First-principles data

Crystal  Space group  Theory  Crystal density [g/cc]  Nearest-neighbor distance averaged over all atoms [Å]  Length of lattice vector a [Å]  Unit-cell parameter c [Å]  Mean bond length between the B site and its 4 nearest neighbours [Å]
AsB2In4N5  P3m1  r2SCAN+rVV10  6.280  1.910  3.131  19.50  1.786